Simulation summary

WSSe/MoSe2 van der Waals bilayer (AbA CbC, upper layer ordered S-W-Se from the interface), stacking listed bottom to top, anions in uppercase, layers strained to a common in-plane lattice constant by HSE06 on r²SCAN+rVV10 geometries (remark: not checked against measurements) → calculated bandgap 1.50 eV
tetragonal (P42/nmc) ZrO2 with Si on 6.25% of the cation sites, clamped to the polar phase's (001) plane at +1% biaxial strain, in its own lowest orientation, one quasi-random Zr30Si2O64 cell by PBEsol (remark: not checked against measurements; the tetragonal cell is distorted, and is tetragonal only on average) → calculated bandgap (counting any defect levels) 4.02 eV
TiO2 (rutile, 8 f.u.) with Mg-for-Ti substitution (×1) and interstitial Mg (×1), most favorable arrangement found, P1 symmetry, no external stress by DD-PBE0 on r²SCAN+rVV10 geometries (remark: not checked against measurements) → calculated bandgap 4.30 eV
Gd-doped layered hexagonal AlN (33.3% of cation sites, layers held flat), pinned to the wurtzite polymorph's (0001) surface mesh, biaxial in-plane strain of +3%, cation disorder from a single Al32Gd16N48 SQS by r2SCAN (remark: the same calculation in HSE06 missed its lab check; 4f levels left out) → calculated bandgap (counting any defect levels) 1.78 eV
P21/c ZrO2 with 3.12% of the cations replaced by In and 3.12% by Nb, zero pressure, one Zr30InNbO64 SQS by HSE06 on r²SCAN+rVV10 geometries (remark: not checked against measurements) → calculated bandgap (counting any defect levels) 4.60 eV
monoclinic (P21/c) Hf0.5Zr0.5O2 with Ga on 6.25% of the cation sites and compensating vacancies on 1.56% of the O sites, clamped to the polar phase's (111) plane at -1% biaxial strain, in its own lowest orientation, one quasi-random Hf15Zr15Ga2O63 cell by r2SCAN (remark: not checked against measurements; the monoclinic phase is strongly distorted) → calculated bandgap (counting any defect levels) 4.60 eV
zinc blende Al0.75Sc0.25N doped with Si on 12.5% of cation sites, charge-compensated by cation vacancies on 4.17% of cation sites, zero pressure, one Al28Sc12Si6N48 SQS by HSE06 on r²SCAN+rVV10 geometries (remark: this method missed its lab check) → calculated bandgap (counting any defect levels) 2.82 eV
Hf0.5Zr0.5O2:La,Ga (antipolar Pbca, La = 3.12% of cations, Ga = 3.12% of cations, compensating V_O = 1.56% of O sites), zero pressure, one Hf15Zr15LaGaO63 SQS by HSE06 on r²SCAN+rVV10 geometries (remark: not checked against measurements) → calculated bandgap (counting any defect levels) 5.39 eV